Calculated properties

rhombohedral HfHCl in R3̄m, No. 166 | r2SCAN+rVV10 | width of the hyperbolic range of photon energy 0.00 eV | chroma C* 18 | lightness L* 70 | redness a* -1 | yellowness b* 18 | share of sunlight that a flat surface absorbs 66 %
hexagonal Sr₂ZnSiC₆ in P6̄m2, No. 187 | r2SCAN | width of the hyperbolic range of photon energy 0.00 eV | chroma C* 6 | lightness L* 64 | redness a* -2 | yellowness b* -6 | least plasma energy over polarisations 1.90 eV
orthorhombic titanium boride Ti₂B in Cmcm, No. 63 | r2SCAN | width of the hyperbolic range of photon energy 0.00 eV | chroma C* 3 | lightness L* 73 | redness a* 2 | yellowness b* 2 | least plasma energy over polarisations 2.36 eV
trigonal silver oxide Ag₆O in P3̄m1, No. 164 | r2SCAN+rVV10 | width of the hyperbolic range of photon energy 0.00 eV | chroma C* 20 | lightness L* 89 | redness a* -4 | yellowness b* 19 | least plasma energy over polarisations 4.56 eV
tetragonal barium iridium phosphide BaIr₂P₂ in I4/mmm, No. 139 | r2SCAN+rVV10 | width of the hyperbolic range of photon energy 0.00 eV | chroma C* 7 | lightness L* 68 | redness a* 0.00 | yellowness b* 6 | least plasma energy over polarisations 4.20 eV
trigonal Li-Al-Sn compound Li₆Al₂Sn in P3̄m1, No. 164 | r2SCAN | width of the hyperbolic range of photon energy 0.30 eV | chroma C* 10 | lightness L* 72 | redness a* 4 | yellowness b* -9 | least plasma energy over polarisations 2.35 eV
cubic Sr-Pb compound SrPb₃ in Pm3̄m, No. 221 | r2SCAN | width of the hyperbolic range of photon energy 0.00 eV | chroma C* 1 | lightness L* 92 | redness a* 1 | yellowness b* 1 | least plasma energy over polarisations 4.32 eV
orthorhombic nickel aluminum silicide NiAlSi in Pnma, No. 62 | r2SCAN | width of the hyperbolic range of photon energy 0.00 eV | chroma C* 3 | lightness L* 79 | redness a* -3 | yellowness b* 0.00 | least plasma energy over polarisations 4.81 eV
cubic K-Tl-Bi compound KTl₂Bi in Fm3̄m, No. 225 | r2SCAN | width of the hyperbolic range of photon energy 0.00 eV | chroma C* 4 | lightness L* 81 | redness a* -3 | yellowness b* -1 | least plasma energy over polarisations 2.17 eV
cubic Pd-Hg-Pb compound Pd₄HgPb₇ in P4̄3m, No. 215 | r2SCAN | width of the hyperbolic range of photon energy 0.00 eV | chroma C* 10 | lightness L* 90 | redness a* -1 | yellowness b* 10 | least plasma energy over polarisations 5.25 eV
orthorhombic ThSbTe₂ in Amm2, No. 38 | r2SCAN | width of the hyperbolic range of photon energy 0.56 eV | chroma C* 4 | lightness L* 72 | redness a* 0.00 | yellowness b* 4 | least plasma energy over polarisations 0.14 eV
orthorhombic Sr-Cd compound SrCd₃ in Cmcm, No. 63 | r2SCAN | width of the hyperbolic range of photon energy 0.00 eV | chroma C* 3 | lightness L* 82 | redness a* 2 | yellowness b* -2 | least plasma energy over polarisations 3.91 eV
hexagonal hafnium sulfide Hf₂S in P6₃/mmc, No. 194 | r2SCAN+rVV10 | width of the hyperbolic range of photon energy 0.00 eV | chroma C* 3 | lightness L* 76 | redness a* 1 | yellowness b* 3 | least plasma energy over polarisations 3.01 eV
cubic Li-Mg-In compound Li₂MgIn in Fm3̄m, No. 225 | r2SCAN | width of the hyperbolic range of photon energy 0.00 eV | lightness L* 87 | least plasma energy over polarisations 6.72 eV
NiAs-type CoSb | r2SCAN | width of the hyperbolic range of photon energy 0.00 eV | chroma C* 8 | lightness L* 68 | redness a* 7 | yellowness b* 3 | least plasma energy over polarisations 4.67 eV
hexagonal Ca-Zn-Ga compound CaZnGa in P6̄m2, No. 187 | r2SCAN | width of the hyperbolic range of photon energy 0.00 eV | chroma C* 16 | lightness L* 83 | redness a* 3 | yellowness b* 16 | least plasma energy over polarisations 4.29 eV